Simulation summary

Task: estimate the PBEsol result for Co replacing Al at the coincidence interface between Al₃Sc(111) and Ti(0001) (area per solute 0.87 nm², surface cell ratio 1:4, relative rotation 0°, residual Ti strain -1.6% / -1.6%) (remark: not checked against measurements; an idealized interface, with no sites tried inside the Ti).
Answer: ΔE_seg for the lowest-energy segregation site, bulk Al₃Sc substitutional reference (negative = attractive) 0.28 eV

Task: estimate the r²SCAN result for Al-site Co at the commensurate Al₃Sc(111)/TaN(0001) heterointerface, with TaN in the WC structure type and Ta-terminated (interfacial solute density of one atom per 0.87 nm², 1:4 surface cells in coincidence at 0°, TaN side strained by -1.6% and -1.6%) (remark: not checked against measurements; an idealized interface, with no sites tried inside the TaN).
Answer: ΔE_seg for the lowest-energy segregation site, bulk Al₃Sc substitutional reference (negative = attractive) 0.35 eV

Task: estimate the r²SCAN result for P substituting for Sc at the coincidence interface of Al₃Sc(111) with Si-terminated 3C-SiC(111) (most compressed Sc site, solute density 1/1.16 nm⁻², coincidence cell 4:13, twist 13.9°, ε(SiC) = 4.1%, 4.1%) (remark: not checked against measurements; an idealized interface, with no sites tried inside the SiC).
Answer: segregation energy from substitutional solution in the Al₃Sc bulk (negative when the solute is bound) -2.11 eV

Q: What does PBEsol give for Co-for-Al substitution at the Σ3 (112)[11̄0] STGB of L1_2 Al₃Sc (one solute per 1.64 nm² of boundary area) (remark: not checked against measurements)?
A: The ΔE_seg for the lowest-energy segregation site, bulk Al₃Sc substitutional reference (negative = attractive) is -0.36 eV.